First-principles data

TaZr2SeS4Te (Cm, No. 8)
functional: rev-vdW-DF2
remark: doubtful: it includes the strain energy of another functional's geometry
mixing enthalpy with respect to Cm Zr2TaSe5Te and Cm Zr2TaS5Te: -3.914 meV atom⁻¹